DFT results

[r2SCAN+rVV10] hydroxylated (-111) surface of monoclinic HfO2 (2.3 terminal OH/nm², 2.3 bridging OH/nm², 2.3 H2O/nm²), surface Hf atom (bonded to 6 O, and to O of the adsorbate; 2.0 Å below the adsorbate-free surface's top heavy atom) beside intact adsorbed iPrOH, adsorbed at an areal density of 0.76/nm²: length of the shortest hafnium–oxygen bond = 2.03 Å, largest bond length d(Hf–O) = 2.28 Å, Hf–O(ads) bond length = 2.31 Å
[one-shot HSE06 on r2SCAN+rVV10 orbitals and geometries] 6-cation-layer unsupported (101) slab of anatase TiO2 (space group I41/amd), 2×1 cell, bare, 1 Ca and 1 V_O per 39 Å² cell with Ca substituted for Ti, dopants in the outermost cation layer (remark: the same calculation in r2SCAN+rVV10 missed its lab check): Ca segregation energy relative to the film center, negative when favorable = -0.959 eV per Ca
[HSE06] a-HfO2 on a-InGaZn4O7, O atom (bonded to 3 Hf at 2.02 to 2.38 Å and 1 Zn at 2.04 Å; 1.4 Å from the defect's centre; 3.5 Å into the amorphous HfO2 from the interface) at an O vacancy (charge +2; 3.1 Å into the amorphous HfO2 from the interface) in a stack (remark: one small model of the interface; includes a wider rearrangement of the stack): IAO partial charge on O in the ground state = -0.91 e
[PBEsol ΔSCF on r2SCAN+rVV10 geometries] Si0.5Ge0.5(100)(2×1) surface with one hydrogen atom bonded to each end of every dimer, surface Si atom (bonded to H, Si and Ge, and to S of the adsorbate; 0.1 Å above the adsorbate-free surface's top heavy atom) beside adsorbed atomic S, adsorbed at an areal density of 0.82/nm² (remark: its lab check passed, but had no case like this; one random arrangement of the alloy; a bond of the surface opens): Si 2p3/2 core-level binding energy (CLBE, from the surface's pre-adsorption vacuum level, aligned to one measured peak) = 104.69 eV, Si 2p3/2 CLS relative to the substrate component = 0.61 eV
[PBEsol] cubic CoSi2 (Fm-3m), random substitution of cobalt by iridium, 9% of Co sites, equivalent to 2.9 per 100 total lattice sites: ρ = 5.52 g/cm3, volume dilatation referred to a perfect lattice of as many sites (uncertain by no less than 0.5 percentage points) = 1.7 %
[HISS] In on Si's site with added H near the interface of pseudomorphic Si0.75Ge0.25 on Si(001), in the silicon, 3.4 Å away from interface 1 (remark: one site in one model; shallow levels aren't counted): thermodynamically stable charge state for all Fermi levels in the Si0.75Ge0.25 gap = 0.00 e
[PBEsol (partly with r2SCAN force constants) + T-matrix and Boltzmann transport] ZnInGaO4 (R3m), As on In's site, ordered model, charge +2, no free-carrier scattering, 1e20 defects/cm³ (remark: the same calculation in r2SCAN missed its lab check on dopants that give free carriers; the defect's scattering is probably a little low; the real, disordered material conducts heat much less well): κ_L ∥ c at 300 K = 14.8 W m⁻¹ K⁻¹
[harmonic transition-state theory on r2SCAN+rVV10//rev-vdW-DF2] CH3CH(CH3)OH* dissociation to CH3C(CH3)OH* + H* on CH2CHCHCH2/Ru(0001) with 2.0 CH2CHCHCH2 species/nm², surface cell area 1.02 nm² (remark: the same calculation in rev-vdW-DF2 missed its lab check on clean surfaces' barriers; may be too fast, as any rise to the separated fragments isn't counted): log10(k_f/s⁻¹) at 200 °C = 4.4, log10(k_f/s⁻¹) at 300 °C = 5.8, log10(k_f/s⁻¹) at 400 °C = 6.8
[HSE06] ZrSiO4 (I41/amd), vacancy of O next to a vacancy of Si, charge -1, spin 1/2, about C1 symmetry, nucleus: O with 2 Zr at 2.07 to 2.15 Å and 1 O at 2.23 Å, with the most spin (remark: this charge is never the stable one): a_iso(¹⁷O) = -58.5 MHz, A_dip(¹⁷O) (A∥ = A_iso + 2A_dip) = -130 MHz, oxygen-17 quadrupole coupling constant (QCC) = -14.9 MHz, quadrupole asymmetry parameter = 0.24, net spin within the atom's Voronoi cell = 0.876 electrons, s contribution to the site's PAW-sphere spin magnetisation = 0.014 electrons
[r2SCAN] α-Si3N4, Mn in an interstitial position (Mn_i): closest manganese–silicon distance, charge state -3 = 2.16 Å
[rev-vdW-DF2] reaction MoO2(acac)2* → MoO2(acac)* + acac* on Mo(321) precovered with 16.2 B per nm², 1.67 nm² cell, acac: acetylacetonate (remark: this method missed its lab check on clean surfaces' barriers; the barrier may be too high, as the path starts above the reactants' lowest state): activation energy from the adsorbed reactant = 1.43 eV, apparent activation energy relative to the gas-phase reactant = -2.74 eV
[rev-vdW-DF2] reaction Ir(Cp)* + O* → Ir* + cyclo[CH(O)CHCHCHCH]* on Ir(100) (remark: the saddle is only one stage's, and another may be higher; DFT didn't follow the whole path; the saddle is mainly another motion than the bond's breaking): iridium-carbon distance in the activated complex (bond being broken) = 2.15 Å, d(C–O) at the transition state for the incipient bond = 1.43 Å, ν‡ (magnitude of the imaginary frequency, fixed slab) = 62 1/cm, total net Bader charge of the adsorbed species in the TS geometry = -0.39 e, zero-point energy correction to the forward activation energy = -0.02 eV